First-principles data

## LaAuNiZn [R3m]
DFT-HSE06 results
density of states within about 0.2 eV of the Fermi energy: 0.483 states/eV per atom
⟨vF⟩: 5.724 10⁵ m/s

## BaAlZn2Ga2 [P-3m1]
DFT-PBEsol results
volume: 20.9 Å3/atom

## Zr4Si2CN [P-3m1]
PET-OMat-S (machine-learned potential) results
bulk modulus B: 148 GPa

## NbMoGe4 [C2/m]
DFT-PBEsol results
E_form: -0.31 eV/atom

## Pd7Co [Fm-3m]
DFT-r2SCAN results
density of states within about 0.2 eV of the Fermi energy: 0.928 states/eV per atom
near-EF spin polarization: -60.61 %
largest atomic spin magnetic moment: 2.394 μB

## LaNi2As2 [I4/mmm], +1.5% (001) biaxial strain, out-of-plane dimension fixed
DFT-r2SCAN results
lowest optical phonon frequency at Γ (imaginary shown as negative): -37.95 1/cm

## MoRu4Al3 [P4/mmm]
SevenNet-0 (machine-learned potential) results
elastic tensor component C44: 57.50 GPa
VRH Poisson's ratio: 0.384
polycrystalline longitudinal elastic wave velocity vl: 6.169 km/s
polycrystalline shear wave velocity: 2.678 km/s
elastic-constant Debye temperature TD: 374.3 K

## K2Tl2Se3S [Fmm2]
DFT (LDA) results
hole effective mass (harmonic mean over directions): 0.751 mₑ
energy of mixing ΔE_mix (reference states: KTlSe2 and KTlS2, both in space group I4/mcm): 4.022 meV atom⁻¹

## Ti4NiPt3Ge4 [P-43m]
MS0 results
energy of mixing ΔE_mix (reference states: TiPtGe and TiNiGe, both in space group F-43m): 15.25 meV atom⁻¹

## BaMgOPo [P6_3mc]
DFT-PBEsol results
elastic tensor component C13: 25.10 GPa
elastic tensor component C33: 61.01 GPa
elastic tensor component C44: 22.50 GPa
VRH Poisson's ratio: 0.294
polycrystalline longitudinal elastic wave velocity vl: 3.405 km/s
polycrystalline shear wave velocity: 1.840 km/s

## GaAl3P3As [Pm]
DFT-PBEsol results
lowest optical phonon frequency at Γ (imaginary shown as negative): 74.87 1/cm

## kesterite Ag2ZnSiS4
PET-OMat-S (machine-learned potential) results
volume: 21.3 Å3/atom